DFT results

Sr4As2Te [I4_1/amd, tetragonal], neutral v(As), 28 atoms per supercell, pure elements as reference
functional: DFT-r2SCAN
defect formation enthalpy ΔHf: 4.3 eV

La8P3Se5 [R-3m], neutral Se vacancy (site 1 of 3), 32-atom cell, from the pure elements
functional: DFT-PBEsol
defect formation enthalpy ΔHf: 4.7 eV

LaPd7 [Fm-3m], neutral Pd-on-La antisite, 32-atom cell, Pd-rich
functional: optB88-vdW
remark: doubtful: it includes the strain energy of another functional's geometry
defect formation enthalpy ΔHf: 0.3 eV

In6N4PAs [P3m1, trigonal], neutral v(In) (site 3 of 6), 36 atoms per supercell, pure elements as reference
functional: PET-OMat-S+D3(BJ) (machine-learned potential)
defect formation enthalpy ΔHf: 0.3 eV

MgHf2Rh4Zn [R-3m, rhombohedral], neutral v(Rh) (next to 4 Hf, 1 Mg and 3 Zn), 32 atoms per supercell, pure elements as reference
functional: MACE-MPA-0 (machine-learned potential)
defect formation enthalpy ΔHf: 2.1 eV

MnFeAl2 [Fm-3m], neutral Al vacancy, 32-atom cell, from the pure elements
functional: DFT-PBEsol
defect formation enthalpy ΔHf: 2.4 eV

La3Ga3Al [P-1, triclinic], neutral v(Ga) (next to 2 Ga), 28 atoms per supercell, pure elements as reference
functional: DFT-r2SCAN
defect formation enthalpy ΔHf: 2.3 eV

Sc3NiAl5 [P31m, trigonal], neutral Ar(i), 27 atoms per supercell, pure elements as reference
functional: DFT-HSE06
remark: doubtful: it includes the strain energy of another functional's geometry
defect formation enthalpy ΔHf: 6.8 eV